DFT results

compound & space group & case & experiment & theory & remark & result \\
\hline
SiO$_{2}$ & I-42d, tetragonal & cadmium on the silicon site ($\mathrm{Cd_{Si}}$), on 1 of 16 sublattice sites & - & PBEsol+D3(BJ) & - & net spin moment of the cell 2 μB; largest spin moment on one atom 0.338 μB \\
intermetallic SrIrZn$_{2}$ & R-3m, rhombohedral & - & - & DFT-r2SCAN & - & lattice constant a 4.324 Å; lattice constant c 15.97 Å; density 7.907 g/cm³; mean distance to the nearest neighbour 2.691 Å; shortest distance between two atoms 2.542 Å \\
InAl4As3Sb2 & Imm2 & (010) surface, 8.4 Å film & - & DFT-HSE06 & - & surface energy 0.64 J/m² \\
BaCF & C2/m, monoclinic & - & - & DFT-r2SCAN & - & computed widest gap near the Fermi level 3.600 eV; computed gap between filled and empty levels 3.600 eV \\
Al$_{2}$Ga$_{2}$S$_{2}$TeSe$_{3}$ & P1, triclinic & - & - & DFT-r2SCAN & - & volume 25.5 Å³ per atom \\
Ca6Cu6AsP3Sb2 & P-6 & - & - & DFT-r2SCAN & - & energy of mixing from Ca3Cu3As2Sb and Ca3Cu3P2Sb in the P-62m structure 0.479 meV/atom \\
intermetallic Zr$_{3}$Pt$_{2}$NiAl$_{3}$ & P-62m, hexagonal & - & - & MACE-MPA-0 (machine-learned potential) & - & volume 17.3 Å³ per atom \\
molybdenum vanadium selenide Mo$_{3}$VSe$_{8}$ & P-6m2, hexagonal & gallium on the molybdenum site ($\mathrm{Ga_{Mo}}$) (site 2 of 2), on 1 of 9 sublattice sites & - & DFT-HSE06 & doubtful: it includes the strain energy of another functional's geometry & substitution energy 4.44 eV \\
La2Zn2In3 & P21/m & Ga substituting for Zn, 1 in 8 & - & r²SCAN+D4 & doubtful: the average over energy may be far from the value at the Fermi level itself, and can even change the other way & density of states within about 0.4 eV of the Fermi level 0.381 states/eV per atom \\
intermetallic Ru$_{2}$ZnAl$_{3}$ & P4/mmm, tetragonal & - & - & optB86b-vdW & - & density of states within about 0.2 eV of the Fermi level 0.280 states/eV per atom \\
calcium iron rhenium oxide Ca$_{2}$FeReO$_{6}$ & P2$_{1}$/c, monoclinic & (010)-oriented surface, 11.1 Å slab & - & DFT-PBEsol & doubtful & electron affinity 4.15 eV \\
ordered HfSe$_{1.4}$Te$_{0.6}$ & P3m1, trigonal & neutral tellurium vacancy ($\mathrm{V_{Te}}$) (site 1 of 3), 45-atom supercell, referenced to the pure elements & - & HSE06+D3(BJ) & doubtful: it includes the strain energy of another functional's geometry & formation energy 3.63 eV \\
intermetallic PdAuSnBi & P3m1, trigonal & - & - & BLYP & doubtful: it includes the strain energy of another functional's geometry & formation energy -0.07 eV per atom \\
FeLaSrBaO$_{6}$ & F-43m, cubic & - & - & DFT-r2SCAN & not the ground state; doubtful: the cell and its end members may not have kept one structure & energy of mixing from Ba2LaFeO6 and Sr2LaFeO6 in the Fm-3m structure 2.553 meV/atom \\
cesium lithium iron chloride Cs$_{2}$LiFeCl$_{6}$ & Fm-3m, cubic & (110)-oriented surface, 7.1 Å slab & - & DFT-r2SCAN & not the ground state & surface energy 0.19 J/m² \\
cadmium telluride CdTe & P4$_{2}$/mnm, tetragonal & (001)-oriented surface, 11.5 Å slab & CdTe (F-43m): ionisation energy 5.9 eV (photoemission threshold) & DFT-PBEsol & - & ionization energy 5.24 eV \\